Simulation summary

crystal  space group  system  functional  remark  result
Ca5Pd4Ag  P4/mmm  (101) surface, 13.7 Å film  GAM  -  work function 3.2 eV
CeRuAsO(101)  P4/nmm  slab thickness = 10.8 Å  PBEsol  doubtful  density of states within about 0.2 eV of the Fermi level 1.554 states/eV per atom
zinc metasilicate (ZnSiO3)  Ibam  Sn-for-Si substitution (SnSi), 1 of 8 replaced  HSE06  -  lattice constant a 9.483 Å; lattice constant b 11.01 Å; lattice constant c 5.486 Å; mean distance from the doped site to its 4 nearest neighbours 1.916 Å; change in volume per atom 2.137 %
ordered Sb2S0.5Te2.5  -  neutral Sb antisite on the Te site (SbTe) (site 2 of 3) in a sheet, 40-atom supercell, referenced to the pure elements  LDA  doubtful: it includes the strain energy of another functional's geometry  defect formation energy 0.8 eV